Computed values

With r2SCAN meta-GGA, we obtain for an O atom (bonded to 3 Ga; 1.94 Å from the defect) at interstitial H (charge +1; as a hydroxyl; nearest metals Ga at 2.3 Å, Ga at 2.4 Å, Ga at 2.7 Å, Ga at 2.7 Å and Ga at 3.0 Å) in glassy Ga₂O₃ (remark: such values missed their lab check; a learned potential made the glass) a NQCC C_Q for ¹⁷O of 4.98 MHz and a quadrupole asymmetry parameter η of 0.43.

With LAK on r²SCAN geometries, we obtain for an O atom (bonded to 1 In, 1 Ga and 1 Zn; 3.03 Å from the defect) at an O vacancy with one H 2.3 Å away (charge -1; as H on metal; the missing O was bonded to 3 In and 1 Ga; the metals nearest to the vacant site are Ga at 1.8 Å, In at 2.1 Å, In at 2.3 Å, In at 2.7 Å and Zn at 3.0 Å) in In-Ga-Zn oxide (amorphous, 3:1:2 metal atomic ratio) (remark: such values missed their lab check; a learned potential made the glass; the structure isn't a minimum in HSE06; it may ionize in a larger cell; metals trap two of the electrons, and in HSE06 such forms are almost never as stable as charge +1) a NQCC C_Q for ¹⁷O of 4.74 MHz.

Calculations on an O atom (neighbours Ga at 1.85 Å (which has 4 O), Ga at 1.94 Å (4 O), Ga at 2.00 Å (5 O), Zn at 2.13 Å (4 O); 3.28 Å from the defect) at an O vacancy (charge +2; the missing O was bonded to 2 Ga and 1 Zn; nearest metals Ga at 2.7 Å, Ga at 3.2 Å, Ga at 3.3 Å, Zn at 3.4 Å and Ga at 3.5 Å) in amorphous Ga-Zn oxide (Ga:Zn = 1:1) with LAK on r²SCAN geometries (remark: such values missed their lab check; a learned potential made the glass; includes a lasting rearrangement of the glass; the sign means little, as η is near 1) yield a NQCC C_Q for ¹⁷O of 1.99 MHz and a quadrupole asymmetry parameter η of 0.76.

With HSE06 on r²SCAN geometries, we obtain for an O atom (bonded to 3 In; 2.87 Å from the defect) at an O vacancy (charge +2; the missing O was bonded to 4 In and 1 Zn; nearest metals In at 2.3 Å, In at 2.3 Å, Zn at 2.4 Å, In at 2.4 Å and In at 2.5 Å) in amorphous In-Zn mixed oxide with a molar In-to-Zn ratio of 2:1 (remark: such values missed their lab check; a learned potential made the glass; the sign means little, as η is near 1) a NQCC C_Q for ¹⁷O of 6.31 MHz.

With r2SCAN meta-GGA, we obtain for an O atom (bonded to 3 Ga; 3.13 Å from the defect) at an O vacancy (charge 0; the missing O was bonded to 2 In and 2 Ga; nearest metals In at 1.8 Å, Ga at 2.1 Å, Ga at 2.1 Å, In at 2.6 Å and Ga at 3.3 Å) in amorphous In-Ga mixed oxide with a molar In-to-Ga ratio of 1:2 (remark: such values missed their lab check; a learned potential made the glass) a NQCC C_Q for ¹⁷O of 5.12 MHz and a quadrupole asymmetry parameter η of 0.42.

With LAK on r²SCAN geometries, we obtain for an O atom (bonded to 2 In and 2 Ga; 3.07 Å from the defect) at interstitial H (charge +1; as a hydroxyl; nearest metals Ga at 2.5 Å, Ga at 2.5 Å, In at 2.8 Å, In at 2.8 Å and Ga at 3.2 Å) in glassy InGaZnO₄ (remark: such values missed their lab check; a learned potential made the glass; includes a lasting rearrangement of the glass) a NQCC C_Q for ¹⁷O of -1.29 MHz.

Calculations on an O atom (bonded to 3 In and 1 Ga at 1.89 to 2.27 Å) in In-Ga-Zn oxide (amorphous, 3:1:1 metal atomic ratio) (defect-free, quenched sample 5) with r²SCAN with semicore states (remark: such values missed their lab check; a learned potential made the glass; the sign means little, as η is near 1) yield a NQCC C_Q for ¹⁷O of -3.20 MHz.

Calculations on an O atom (bonded to 2 In and 2 Zn at 1.93 to 2.19 Å) in In-Ga-Zn oxide (amorphous, 2:1:3 metal atomic ratio) (defect-free, quenched sample 7) with r²SCAN with semicore states (remark: such values missed their lab check; a learned potential made the glass; the sign means little, as η is near 1) yield a NQCC C_Q for ¹⁷O of 2.31 MHz.

Calculations on an O atom (bonded to 3 Ga; 3.63 Å from the defect) at an O vacancy (charge +2; the missing O was bonded to 4 Ga; nearest metals Ga at 2.0 Å, Ga at 2.1 Å, Ga at 2.3 Å, Ga at 2.4 Å and Ga at 3.6 Å) in amorphous Ga-Zn mixed oxide with a molar Ga-to-Zn ratio of 5:1 with HSE06 on r²SCAN geometries (remark: such values missed their lab check; a learned potential made the glass) yield a NQCC C_Q for ¹⁷O of 5.77 MHz.

Calculations on an O atom (bonded to 3 In and 1 Zn; 3.45 Å from the defect) at an O vacancy (charge +2; the missing O was bonded to 1 In and 2 Ga; nearest metals Ga at 2.2 Å, In at 2.2 Å, Ga at 2.8 Å, Zn at 3.0 Å and In at 3.1 Å) in amorphous In-Ga-Zn oxide (In:Ga:Zn = 2:3:1) with HSE06 on r²SCAN geometries (remark: such values missed their lab check; a learned potential made the glass) yield a NQCC C_Q for ¹⁷O of -2.20 MHz.

Calculations on an O atom (bonded to 2 Ga and 1 Zn at 1.86 to 1.97 Å) in In-Ga-Zn oxide (amorphous, 10:1:1 metal atomic ratio) (defect-free, quenched sample 6) with r²SCAN with semicore states (remark: such values missed their lab check; a learned potential made the glass) yield a NQCC C_Q for ¹⁷O of 4.59 MHz.

With r2SCAN meta-GGA, we obtain for an O atom (bonded to 3 In and 1 Zn; 3.90 Å from the defect) at an O vacancy holding one H (charge +1; as H on metal; the missing O was bonded to 4 Zn; nearest metals Zn at 1.9 Å, Zn at 1.9 Å, Zn at 1.9 Å, Zn at 2.2 Å and Ga at 3.4 Å) in In-Ga-Zn oxide (amorphous, 5:1:6 metal atomic ratio) (remark: such values missed their lab check; a learned potential made the glass) a NQCC C_Q for ¹⁷O of 1.90 MHz and a quadrupole asymmetry parameter η of 0.76.

Calculations on an O atom (bonded to 2 In and 1 Ga at 1.83 to 2.15 Å) in amorphous In-Ga mixed oxide with a molar In-to-Ga ratio of 2:1 (defect-free, quenched sample 3) with LAK on r²SCAN geometries (remark: such values missed their lab check; a learned potential made the glass) yield a NQCC C_Q for ¹⁷O of 3.48 MHz.

Calculations on an O atom (bonded to 2 In and 2 Zn; 3.78 Å from the defect) at interstitial H (charge -1; as a hydroxyl; nearest metals In at 2.5 Å, In at 2.7 Å, In at 2.8 Å, In at 2.8 Å and In at 3.1 Å) in amorphous In-Zn mixed oxide with a molar In-to-Zn ratio of 1:1 with HSE06 on r²SCAN geometries (remark: such values missed their lab check; a learned potential made the glass; it may ionize in a larger cell; metals trap two of the electrons, and in HSE06 such forms are almost never as stable as charge +1) yield a NQCC C_Q for ¹⁷O of 2.01 MHz.

Calculations on an O atom (bonded to 1 Ga and 2 Zn; to 1 Ga and 3 Zn without the defect; 2.51 Å from the defect) at an O vacancy (charge +2; the missing O was bonded to 1 In, 1 Ga and 1 Zn; nearest metals Zn at 2.7 Å, Zn at 2.7 Å, Ga at 2.8 Å, In at 3.1 Å and Ga at 3.6 Å) in amorphous In-Ga-Zn oxide (In:Ga:Zn = 2:1:2) with LAK on r²SCAN geometries (remark: such values missed their lab check; a learned potential made the glass; includes a lasting rearrangement of the glass; the sign means little, as η is near 1) yield a NQCC C_Q for ¹⁷O of 4.69 MHz.

Calculations on an O atom (bonded to 1 Ga and 3 Zn; 2.68 Å from the defect) at interstitial H (charge -1; as H on metal; nearest metals Zn at 1.7 Å, Ga at 1.8 Å, Zn at 2.2 Å, Zn at 3.0 Å and Zn at 3.1 Å) in amorphous Ga-Zn oxide (Ga:Zn = 1:5) with r2SCAN meta-GGA (remark: such values missed their lab check; a learned potential made the glass; usually not the lowest form at this charge) yield a NQCC C_Q for ¹⁷O of 2.66 MHz and a quadrupole asymmetry parameter η of 0.52.

Calculations on an O atom (bonded to 3 Ga; 2.82 Å from the defect) at an O vacancy (charge +2; the missing O was bonded to 1 In and 3 Ga; nearest metals Ga at 2.1 Å, Ga at 2.2 Å, Ga at 2.3 Å, In at 2.5 Å and Ga at 3.1 Å) in In-Ga-Zn oxide (amorphous, 1:4:1 metal atomic ratio) with LAK on r²SCAN geometries (remark: such values missed their lab check; a learned potential made the glass; includes a lasting rearrangement of the glass) yield a NQCC C_Q for ¹⁷O of 5.69 MHz.

With HSE06 on r²SCAN geometries, we obtain for an O atom (bonded to 1 In and 3 Zn; 3.42 Å from the defect) at interstitial H (charge -1; as a hydroxyl; nearest metals Zn at 2.4 Å, Zn at 2.4 Å, In at 2.6 Å, Zn at 2.7 Å and In at 2.9 Å) in amorphous In-Zn mixed oxide with a molar In-to-Zn ratio of 1:5 (remark: such values missed their lab check; a learned potential made the glass; it may ionize in a larger cell; metals trap two of the electrons, and in HSE06 such forms are almost never as stable as charge +1) a NQCC C_Q for ¹⁷O of -2.92 MHz.

With r2SCAN meta-GGA, we obtain for an O atom (neighbours In at 2.09 Å (which has 5 O), In at 2.11 Å (6 O), In at 2.17 Å (6 O), In at 2.40 Å (7 O); 3.95 Å from the defect) at interstitial H (charge -1; as H on metal; nearest metals In at 1.8 Å, In at 1.9 Å, Zn at 2.2 Å, Zn at 3.5 Å and In at 3.5 Å) in amorphous In-Zn oxide (In:Zn = 5:1) (remark: such values missed their lab check; a learned potential made the glass; usually not the lowest form at this charge) a NQCC C_Q for ¹⁷O of 3.44 MHz and a quadrupole asymmetry parameter η of 0.46.

With LAK on r²SCAN geometries, we obtain for an O atom (bonded to 3 Zn; 2.89 Å from the defect) at interstitial H (charge -1; as H on metal; nearest metals Zn at 1.6 Å, Zn at 1.7 Å, Zn at 2.9 Å, Zn at 3.1 Å and Ga at 3.2 Å) in amorphous Ga-Zn mixed oxide with a molar Ga-to-Zn ratio of 1:2 (remark: such values missed their lab check; a learned potential made the glass; usually not the lowest form at this charge) a NQCC C_Q for ¹⁷O of 4.34 MHz.

With r²SCAN with semicore states, we obtain for an O atom (bonded to 1 In and 3 Zn at 1.94 to 2.11 Å) in amorphous In-Zn mixed oxide with a molar In-to-Zn ratio of 1:2 (defect-free, quenched sample 6) (remark: such values missed their lab check; a learned potential made the glass) a NQCC C_Q for ¹⁷O of 1.66 MHz.

Calculations on an O atom (bonded to 3 In at 2.07 to 2.22 Å) in glassy In₂O₃ (defect-free, quenched sample 7) with r²SCAN with semicore states (remark: such values missed their lab check; a learned potential made the glass) yield a NQCC C_Q for ¹⁷O of 5.46 MHz.

Calculations on an O atom (bonded to 1 Ga and 3 Zn; 2.96 Å from the defect) at interstitial H (charge -1; as H on metal; nearest metals Zn at 1.6 Å, Zn at 1.7 Å, Zn at 2.8 Å, Zn at 2.8 Å and Ga at 2.9 Å) in In-Ga-Zn oxide (amorphous, 1:3:6 metal atomic ratio) with r2SCAN meta-GGA (remark: such values missed their lab check; a learned potential made the glass; usually not the lowest form at this charge; includes a lasting rearrangement of the glass) yield a NQCC C_Q for ¹⁷O of -1.77 MHz and a quadrupole asymmetry parameter η of 0.66.

Calculations on an O atom (bonded to 1 In and 2 Ga; 3.70 Å from the defect) at interstitial H (charge -1; as H on metal; nearest metals In at 1.8 Å, Ga at 2.0 Å, Zn at 2.0 Å, Ga at 2.8 Å and Ga at 3.1 Å) in In-Ga-Zn oxide (amorphous, 3:2:1 metal atomic ratio) with HSE06 on r²SCAN geometries (remark: such values missed their lab check; a learned potential made the glass; usually not the lowest form at this charge) yield a NQCC C_Q for ¹⁷O of 4.50 MHz.

With HSE06 on r²SCAN geometries, we obtain for an O atom (bonded to 1 In, 1 Ga and 1 Zn; 2.86 Å from the defect) at an O vacancy holding one H (charge -1; as H on metal; the missing O was bonded to 1 In, 1 Ga and 2 Zn; nearest metals In at 2.0 Å, Zn at 2.0 Å, Zn at 2.1 Å, Ga at 2.2 Å and Zn at 3.4 Å) in amorphous In-Ga-Zn oxide (In:Ga:Zn = 1:1:2) (remark: such values missed their lab check; a learned potential made the glass; metals trap two of the electrons, and in HSE06 such forms are almost never as stable as charge +1) a NQCC C_Q for ¹⁷O of 5.42 MHz.

Calculations on an O atom (bonded to 4 In; 2.77 Å from the defect) (the higher in coupling of 2 such) at an O vacancy holding two H (charge +2; as one H on metal and a hydroxyl; the missing O was bonded to 3 In and 1 Ga; nearest metals In at 2.1 Å, Ga at 2.2 Å, In at 2.2 Å, In at 2.5 Å and In at 3.4 Å) in amorphous In-Ga oxide (In:Ga = 3:1) with HSE06 on r²SCAN geometries (remark: such values missed their lab check; a learned potential made the glass) yield a NQCC C_Q for ¹⁷O of 2.62 MHz.

With LAK on r²SCAN geometries, we obtain for an O atom (bonded to 2 Ga and 1 Zn; 3.98 Å from the defect) at an O vacancy holding two H (charge 0; as two H on metals; the missing O was bonded to 2 Ga and 1 Zn; nearest metals Ga at 1.7 Å, Zn at 1.8 Å, Ga at 2.1 Å, Ga at 3.0 Å and Ga at 3.3 Å) in amorphous Ga-Zn mixed oxide with a molar Ga-to-Zn ratio of 2:1 (remark: such values missed their lab check; a learned potential made the glass) a NQCC C_Q for ¹⁷O of 5.29 MHz.

Calculations on an O atom (bonded to 2 In and 1 Ga at 1.82 to 2.19 Å) in amorphous In-Ga-Zn oxide (In:Ga:Zn = 5:1:3) (defect-free, quenched sample 5) with r²SCAN with semicore states (remark: such values missed their lab check; a learned potential made the glass) yield a NQCC C_Q for ¹⁷O of 2.78 MHz.

Calculations on an O atom (bonded to 3 Ga; 3.90 Å from the defect) at interstitial H (charge -1; as a hydroxyl; nearest metals Ga at 2.2 Å, Ga at 2.3 Å, In at 2.7 Å, Ga at 3.3 Å and Ga at 3.6 Å) in amorphous In-Ga mixed oxide with a molar In-to-Ga ratio of 1:5 with HSE06 on r²SCAN geometries (remark: such values missed their lab check; a learned potential made the glass; the structure isn't a minimum in HSE06; it may ionize in a larger cell; metals trap two of the electrons, and in HSE06 such forms are almost never as stable as charge +1) yield a NQCC C_Q for ¹⁷O of 6.40 MHz.

Calculations on an O atom (bonded to 1 In and 3 Zn at 1.98 to 2.13 Å) in amorphous In-Zn mixed oxide with a molar In-to-Zn ratio of 1:3 (defect-free, quenched sample 5) with r²SCAN with semicore states (remark: such values missed their lab check; a learned potential made the glass) yield a NQCC C_Q for ¹⁷O of -3.69 MHz.

With LAK on r²SCAN geometries, we obtain for an O atom (bonded to 1 In and 3 Ga at 2.03 to 2.15 Å) in In-Ga-Zn oxide (amorphous, 1:2:1 metal atomic ratio) (defect-free, quenched sample 7) (remark: such values missed their lab check; a learned potential made the glass) a NQCC C_Q for ¹⁷O of 2.22 MHz.

With LAK on r²SCAN geometries, we obtain for an O atom (bonded to 2 In, 1 Ga and 1 Zn; 2.54 Å from the defect) at an O vacancy with one H 3.7 Å away (charge -1; as H on metal; the missing O was bonded to 1 In, 1 Ga and 2 Zn; the metals nearest to the vacant site are Zn at 1.6 Å, In at 2.0 Å, In at 2.2 Å, Zn at 2.3 Å and Ga at 3.0 Å) in In-Ga-Zn oxide (amorphous, 4:2:3 metal atomic ratio) (remark: such values missed their lab check; a learned potential made the glass; it may ionize in a larger cell; metals trap two of the electrons, and in HSE06 such forms are almost never as stable as charge +1) a NQCC C_Q for ¹⁷O of 2.37 MHz.